Calculated properties

When Sr₃C₆Se₂I₂ (P3̄m1, no. 164) is calculated with r2SCAN+rVV10, the shear modulus of elasticity is 24.5 GPa and the Young modulus is 63.7 GPa. We ran DFT-PBE on La₂NiZn₅ (Amm2, no. 38) and found that its shear modulus of elasticity is 21 GPa and its Young modulus is 58 GPa.